Within DFT-LDA, AgAu₂Cu₅ in #65 (remark: doubtful: it includes the strain energy of another functional's geometry) is found to have a ΔH_mix relative to Au₃Cu₅ (Cmmm) and Ag₃Cu₅ (Cmmm) of -17.16 meV/atom.